First-principles data

SrTiO3 (space group R-3) was studied in DFT (PBEsol), where its static ε_r equals 17.3. Measurements on SrTiO3 (cubic, Pm-3m) find a static permittivity of 320 (298 K). Within DFT (PBEsol), B2CS (space group I-42d, no. 122) (remark: doubtful) is found to have a static ε_r of 9.3. BaB2GeO6 (space group R-3) was studied in r2SCAN meta-GGA, where its static ε_r equals 9.7. Within DFT (PBEsol), BAl3P3Sb (space group Amm2, no. 38) (remark: doubtful) is found to have a static ε_r of 11.7. ordered Ga0.5Al0.5N (space group Cm, no. 8) (+2.25% strain applied along the [100] axis) was studied in r2SCAN meta-GGA, where its static ε_r equals 9.1. Li3TaSe2Te2 (space group Cmm2) was studied in DFT (PBEsol), where its static ε_r equals 4.8. SrSbBiO6 (space group P312) (-3% uniaxial strain along [11-20]) was studied in r2SCAN meta-GGA, where its static ε_r equals 9.7. Within r2SCAN meta-GGA, CsK2ScP2O8 (space group P-3m1, no. 164) is found to have a static ε_r of 9.3.